amorphous indium gallium zinc oxide with an atomic ratio of In:Ga:Zn = 1:1:4, Zn atom (neighbours O at 1.92, 1.95 and 1.96 Å; nearest metal Ga at 2.70 Å; 1.92 Å from the defect) at an O vacancy (charge +1; the missing O was bonded to 1 In and 2 Zn; nearest metals Zn at 1.8 Å, In at 1.9 Å, Zn at 1.9 Å, Zn at 2.9 Å and In at 3.0 Å) by LAK on r2SCAN geometries (remark: a learned potential made the glass; this form is never the stable one in HSE06) => s-orbital spin population in the atom's PAW sphere 0.008 electrons, p contribution to the atom's net spin in its projector augmented-wave (PAW) sphere 0.026 electrons, atomic d spin population ρd within the PAW radius 0.017 electrons
La substituting for Hf paired with an O vacancy at the 180° domain wall on (110) in polar orthorhombic (Pca2₁) Hf0.5Zr0.5O2, cation-ordered with planes alternating along c, tetragonal motif reversed, polar layers in registry, wall area per complex 74 Å², charge state +1, constituents at (0, 0, 0) and (0.25, -0.25, 0.25) in the nonpolar reference structure, 3-fold site on the O sublattice by r2SCAN on r2SCAN+rVV10 geometries (remark: not checked against measurements; the defect changes its form as the wall passes; a layer can be half reversed, so the wall's places are only nominal; uncorrected for its images' field, which can attract the wall) => Eb to the domain wall (positive if attractive) 1.123 eV
β-silicon nitride, substitutional B impurity at the Si site (B_{Si}), charge -1, Cs symmetry, local vibrational mode: the 3rd highest of 3, mostly of atoms other than the defect's B, in a phonon gap by r²SCAN (remark: may lie within the host's longitudinal optical band) => fraction of the mode's kinetic energy on an N atom 1.63 Å from the defect's B (larger fraction of 2 such atoms) 0.28, fractional contribution to the mode's kinetic energy from the smaller contributor of 2 nitrogen atoms 1.63 Å from the defect's boron 0.26, squared amplitude of the normalised mass-weighted eigenvector on a nearby Si atom (highest value among 3 such atoms) 0.12, normalized kinetic energy distribution (KED) weight of the Si atom contributing 2nd most to the mode out of 3 nearby 0.05, normalised kinetic energy distribution (KED) weight of the Si atom contributing 3rd most to the mode out of 3 nearby 0.05
gas-phase dissociative electron attachment e⁻ + Rh(Me-amd)(CO) → Rh(CO) + Me-amd⁻, Me-amd: N,N'-dimethylacetamidinato by PBE0-D3(BJ)//ωB97X-D3(BJ) (remark: not checked against measurements) => 0 K thermochemical threshold energy 1.53 eV
Sr-doped polar orthorhombic HfO2 (Pca2₁) with Sr on 3.12% of cation sites and charge-compensating vacancies on 1.56% of O sites, -3% biaxially strained (111) film, disorder represented by a single Hf31SrO63 SQS, concerted polarization flip along the tetragonal pathway by r2SCAN+rVV10 (remark: the tetragonal structure is no minimum here, so the path may pass by others) => mean anion–cation relative displacement 0.574 Å, Z* of an anion averaged over its travel -1.95 e
low-density amorphous structure of InGaZnO4 at 5.53 grams per cubic centimetre, O atom (bonded to 3 In; 3.07 Å from the defect) at an O vacancy (charge +2; the missing O was bonded to 2 In and 2 Zn; nearest metals In at 2.0 Å, Zn at 2.5 Å, In at 2.6 Å, Zn at 3.1 Å and Zn at 3.3 Å) by r²SCAN (remark: not checked against measurements; a learned potential made the glass; includes a lasting rearrangement of the glass; without the cell's charged background, about 0.2 eV higher per unit of positive charge; with the core hole its sign may differ) => O 1s XPS binding energy shift (initial-state approximation) referenced to the mean of all O sites in the defect-free film -0.20 eV, O 1s BE shift (initial state only, same atom, defective minus pristine) 0.41 eV
clean Pt(111), one impact of a neutral 6.8 eV Xe atom, incident angle 30° (0° = normal), undeflected path 1.73 Å from one Pt and 1.21 Å from a second, both in the topmost layer, sample at 0 K, frame with the highest force on the projectile by r²SCAN (remark: not checked against measurements; one trajectory, not a mean) => relative potential energy (reference: substrate at rest, projectile far from the surface) 3.89 eV
gas-phase ion-pair formation e⁻ + Ir(EtCp) → Ir⁻ + EtCp⁺ + e⁻ by CCSD(T)//ωB97X-D3(BJ) (remark: not checked against measurements; some of this molecule's thresholds have a large triples correction; a ground state's spin is unsure) => 0 K thermochemical threshold energy 9.45 eV
hydroxylated monoclinic HfO2(-111), with 2.3 terminal OH and 2.3 bridging OH per nm², N atom (bonded to 2 H and C, and to Hf of the surface; donating an H bond to O) of intact adsorbed aniline, coverage 0.76 per nm² by HSE06 ΔSCF on r2SCAN+rVV10 geometries (remark: not checked against measurements) => ΔEB(N 1s) relative to N bound to 2 H and C in aniline vapor -0.40 eV
clean TiN(100), bis(cyclopentadienyl)dihydridomolybdenum adsorbed on a full inhibitor layer of butanethiol (bound by BuSH → C4H9S* + ½ H2; 5.6 per nm²), 1.78 nm² periodic slab model by optB88-vdW//r2SCAN+rVV10 (remark: not checked against measurements; the reference layer relaxed to a lower form) => adsorption energy of the intact molecule, negative when bound -0.53 eV
ilmenite polymorph of YAlO3, unstressed by HSE06 on r2SCAN+rVV10 geometries (remark: not checked against measurements; the ilmenite-type cell's phonons weren't tested) => total energy referenced to the perovskite polymorph 886.6 meV per formula unit
Gd-doped wurtzite AlN with Gd on 8.33% of cation sites, Al44Gd4N48 SQS (one configuration), (0001) film strained biaxially by -1%, homogeneous +P to -P or reverse switching through the layered hexagonal structure by GGA-PBEsol (remark: not checked against measurements) => ferroelectric switching energy barrier 459.1 meV per formula unit, total energy change on polarization reversal with the dopant configuration frozen 0.6 meV per formula unit
tetragonal hafnium orthosilicate (HfSiO4) [No. 141], vacancy on the Hf sublattice (V_{Hf}), charge +2, spin 1, about C2 symmetry, nucleus: Hf with 8 O at 2.04 to 2.39 Å, 2.34 Å from the atom with the most spin, mean of 2 alike by HSE (remark: the state is in doubt) => integrated spin magnetization in the atom's Voronoi volume -0.010 electrons, l = 1 component of the spin population in the atom's PAW sphere -0.001 electrons, Nd↑ − Nd↓ in the atom's PAW sphere -0.009 electrons
HCl-adsorbed β-Ga2O3(010) (rearranged, initially clean, 5.1 molecules/nm²), in-plane supercell area: 1.37 nm2 by r2SCAN+rVV10 (remark: a rebuilt layer, which a real surface needn't reach) => number of back bonds broken in the simulation cell 14
Al(CH3)3Cl* + MoOCl2* → Al(CH3)2Cl* + MoO(CH3)Cl2* on Mo(110) by harmonic transition-state theory on optB88-vdW//rev-vdW-DF2 (remark: the same calculation in rev-vdW-DF2 missed its lab check on barriers; a pose with a barely broken bond is lower; close to its periodic image, so may depend on the cell's size; a lower path, on which other bonds change too, may exist; only an estimate, as no saddle converged) => log10 of the forward rate coefficient in s⁻¹ per surface site at 200 °C, for unit coverages of the reactants 6.6, log10 of the forward rate coefficient in s⁻¹ per surface site at 300 °C, for unit coverages of the reactants 7.2, log10 of the forward rate coefficient in s⁻¹ per surface site at 400 °C, for unit coverages of the reactants 7.7
the gas-phase ion-pair formation e⁻ + Ir(acac)(chd) → Ir(chd)⁺ + acac⁻ + e⁻, acac: acetylacetonato, chd: 1,3-cyclohexadiene by r2SCAN-D4//ωB97X-D3(BJ) (remark: not checked against measurements) => 0 K thermochemical threshold energy 8.62 eV
reaction SiH4* + F* → SiH3* + HF* on Mo/Si-terminated tetragonal MoSi2(110) by rev-vdW-DF2 (remark: this method missed its lab check) => ΔE‡ from the separately adsorbed reactants 1.11 eV
Ti/1T-HfS2 monolayer with one upper-face S monovacancy (one Ti atom, no substrate) by r2SCAN+rVV10 (remark: this method missed its lab check; may not be converged) => penetration transition-state energy vs. free atom -1.71 eV, energy relative to bulk Ti at the transition state for passing through 3.16 eV, energy difference between the penetration transition state and an adatom on the pristine sheet, positive if the transition state is higher 2.39 eV
tetragonal ZrGeSb [No. 129], r2SCAN lattice parameters and atomic positions by r2SCAN with spin–orbit coupling => average Fermi velocity 7.25 ×10⁵ m/s
aqueous-phase [Hg(SO4)(H2O)5], octahedral, singlet, ligand bound by 1 sulfuryl O; ligand, in any protonation state: sulfate by ωB97M-V/SMD//B3LYP-D4 with no outer waters => E_HOMO -9.899 eV, LUMO energy (may be a diffuse state) -0.151 eV, continuum solvation free energy ΔG_solv -321.3 kJ mol⁻¹, dipole magnitude 24.57 D
the gas-phase reaction BiHMe2 → BiMe2 + H by ωB97M-V//PBE0-D3(BJ) (remark: not checked against measurements) => reaction enthalpy for bond cleavage at 298 K 245.5 kJ mol⁻¹, G(products) − G(reactants) at 298 K and 1 bar 212 kJ mol⁻¹, G(products) − G(reactants) at 500 K and 1 bar 190 kJ mol⁻¹, G(products) − G(reactants) at 700 K and 1 bar 166 kJ mol⁻¹
gas-phase fragmentation of CuH⁺ to H⁺ and neutral Cu by ωB97M-V//ωB97X-D3(BJ) (remark: not checked against measurements) => dissociation energy at 0 K 6.84 eV
initially clean wurtzite ZnO(10-10) surface after adsorption of 4.5 HCl molecules per nm², in-plane supercell area: 1.34 nm2 by r2SCAN+rVV10 (remark: from a provisional projection) => mean ICOHP per Cl-Zn bond, added Cl with 2 Zn neighbors -1.60 eV, average Cl–Zn ICOBI of added Cl atoms coordinated to 2 Zn 0.25
cubic metallic lithium (Li) [No. 225] by GGA-PBEsol (remark: not checked against measurements) => Drude plasma frequency squared, (ħω_p,D)² 44.1 eV²
HF-assisted hydrolysis of the Si–Si bond in the silicon cluster model SiH2(SiH3)-SiH3 in aqueous solution, 3 more waters included explicitly, 1 mol dm⁻³ etchant, proceeds directly with no adduct by DLPNO-CCSD(T)/CBS//B3LYP-D4 plus ωB97M-V/SMD solvation (remark: this method missed its lab check) => ΔG of the reactant complex vs. separated reactants (25 °C) 32.8 kJ mol⁻¹, G(TS) − G(separated reactants) at 25 °C for forming Si-O, breaking Si-Si and transferring 4 H 155.4 kJ mol⁻¹, G(product complex) − G(separated reactants) at 25 °C -29.6 kJ mol⁻¹
Gd-doped tetragonal (P42/nmc) HfO2 with Gd on 6.25% of cation sites and compensating vacancies on 1.56% of O sites, polar-phase (111) in-plane lattice, ε∥ = -1%, this phase in its lowest-energy epitaxial orientation, single quasirandom Hf30Gd2O63 supercell by r²SCAN (remark: the same calculation in r2SCAN+rVV10 missed its lab check; the tetragonal cell is distorted, and is tetragonal only on average) => direction-averaged clamped-strain static permittivity 33.1, out-of-plane static dielectric constant (constant strain, fourfold axis ~55° from the surface normal) 28.2, lowest principal static dielectric constant at constant strain 21.2, intermediate principal value of the clamped static dielectric tensor 32.0, highest principal static relative permittivity at constant strain 46.1
Ge-Si bond breaking by H2O in the water-solvated GeH3-SiH3 cluster model of SiGe, in neat water with 3 additional explicit waters, direct route without adduct formation by ωB97M-V/SMD//B3LYP-D4 (remark: this method missed its lab check; ωB97M-V's barriers for Ge and SiGe are far above those from measured etch rates) => gas-phase electronic energy term in the Gibbs free energy barrier ΔG‡ at 25 °C 250.7 kJ mol⁻¹, solvation part of ΔG_act (continuum model, T = 25 °C) -87.5 kJ mol⁻¹, zero-point vibrational energy (ZPVE) contribution to the Gibbs energy of activation at 25 °C -3.6 kJ mol⁻¹, thermal enthalpy contribution to ΔG‡ at 25 °C 1.5 kJ mol⁻¹, −TΔ‡S (25 °C) 34.6 kJ mol⁻¹
substitutional H on an O site in amorphous indium zinc oxide (In/Zn = 5/1), q = +1, H–Zn = 1.74 Å, H–In = 2.00 Å, nearest O at 2.80 Å from H by r²SCAN (remark: a learned potential made the glass; this method's wavenumbers just missed their lab check) => highest harmonic vibrational frequency of H 1211 cm-1, Bader charge of H -0.47 e
clean Ir(111), C atom (bonded to 3 H and N; one of 3 alike) of intact adsorbed NMe3, adsorbate coverage of 0.98 per nm² by r2SCAN+rVV10 => shortest C–H bond length 1.09 Å, largest bonded C–H distance 1.10 Å, d_C-N 1.48 Å, height above the topmost non-hydrogen atom of the adsorbate-free surface 2.9 Å
cubic LiCu2Ge [No. 225] by r2SCAN with spin–orbit coupling (remark: not checked against measurements) => ρ₀ × λ, isotropic constant electron mean free path 9.33 ×10⁻¹⁶ Ω m²
rhombohedral lanthanum aluminum oxide [No. 167], substitutional Cl impurity at the O site (Cl_{O}), each chemical potential set to the energy per atom of the pure element by r2SCAN with HSE06 band edges (remark: not converged with the cell's size; not checked against measurements) => defect formation enthalpy with the Fermi energy at midgap 4.35 eV, most stable charge state with the Fermi level at midgap 1 e
hydrolytic Si–N scission by the acid H3O⁺(aq) in a Si(NH2)2F-NHSiH3 cluster representing silicon nitride, extra explicit waters: 4, etchant: 1 M, mechanism: associative by r2SCAN-D4/SMD//B3LYP-D4 (remark: this method missed its lab check; the change with temperature is unreliable; probably overstates the barrier, as another protonated group would leave first; ωB97M-V's Si-N barriers are far below those from measured etch rates) => log10 k (Eyring, per bond, k in s⁻¹, 80 °C, 1 M etchant) 8.3, log10 k (Eyring, per bond, k in s⁻¹, 160 °C, 1 M etchant) 8.3